Calculated properties

the tetragonal MnIr (112)/cubic MgSe2 (110) interface was studied in r²SCAN+rVV10 (remark: this method failed a lab check: work of separation), where its work of separation per unit area equals 2.84 J m-2. Within r²SCAN+rVV10, R-3m RbDyO2(0001) on P63/mmc MoSe2(0001) is found to have a work of separation per unit area of 0.332 J m-2, a shortest distance across the interface of 3.72 Å and an interface dipole of -2.82 eV. Cu(111) on NbC(001) (rock salt structure) was studied in r²SCAN+rVV10, where its interface separation energy equals 2.43 J m-2, its work of adhesion W_ad (at most 2γ_metal) equals 2.43 J m-2, its contact angle θ equals 71.8 degrees and its separation between the metal and substrate slabs equals 2.23 Å. Within r²SCAN+rVV10, the CsCl-type TmTl (100)/tetragonal Pb2ZrTiO6 (110) [perovskite (100)] interface (remark: this method failed a lab check: work of separation) is found to have a work of separation per unit area of 4.42 J m-2. Within r²SCAN+rVV10, the hexagonal HfB2 (0001)/hexagonal Ru (0001) interface is found to have a work of separation per unit area of 5.62 J m-2, a shortest distance across the interface of 2.60 Å and a V_CPD of -0.303 eV. Within r²SCAN+rVV10, the cubic ZrRu (100)/pyrochlore Bi2Ru2O7 (100) interface is found to have a work of separation per unit area of 4.87 J m-2 and a shortest distance across the interface of 1.97 Å. I41/amd Mo2N(001) on F-43m AlP(110) was studied in r²SCAN+rVV10 (remark: this method failed a lab check: work of separation), where its work of separation per unit area equals 1.76 J m-2. the bcc Li (110)/hexagonal Ti (0001) interface, fit 4 was studied in r²SCAN+rVV10, where its work of separation per unit area equals 1.93 J m-2, its shortest distance across the interface equals 2.75 Å and its V_CPD equals -1.48 eV. the wurtz-kesterite Ag2ZnSiS4 (010)/β-Ba2TiO4 (001) interface was studied in r²SCAN+rVV10, where its work of separation per unit area equals 0.835 J m-2, its shortest distance across the interface equals 1.90 Å and its interface dipole equals 1.88 eV. Within r²SCAN+rVV10, the fcc Al (100)/rhombohedral Ni3S2 (10-11) interface is found to have a work of separation per unit area of 1.97 J m-2, a shortest distance across the interface of 2.42 Å and a V_CPD of -0.344 eV. Within r²SCAN+rVV10, the cubic SrZrO3 (110)/cubic ZnGa2O4 (110) interface, fit 2 is found to have a work of separation per unit area of 2.67 J m-2, a shortest distance across the interface of 1.86 Å and an interface dipole of -1.33 eV. Within r²SCAN+rVV10, Pm-3m NiAl(110) on Pm-3m CoAl(110) is found to have a work of separation per unit area of 4.54 J m-2, a shortest distance across the interface of 2.45 Å and a V_CPD of -0.0987 eV. the δ-NbN (100)/cubic HfO2 (111) interface was studied in r²SCAN+rVV10 (remark: this method failed a lab check: work of separation), where its work of separation per unit area equals 1.46 J m-2. the hexagonal Mg (0001)/orthorhombic PtGe (011) interface was studied in r²SCAN+rVV10, where its work of separation per unit area equals 1.74 J m-2, its shortest distance across the interface equals 2.56 Å and its V_CPD equals -1.03 eV. Within r²SCAN+rVV10, the fcc Al (100)/chalcopyrite CuAlTe2 (001) interface, fit 3 (remark: this method failed a lab check: work of separation) is found to have a work of separation per unit area of 0.971 J m-2. the cubic NbO (100)/hexagonal WC (10-11) interface, fit 4 was studied in r²SCAN+rVV10, where its work of separation per unit area equals 4.48 J m-2, its shortest distance across the interface equals 2.25 Å and its V_CPD equals -1.09 eV.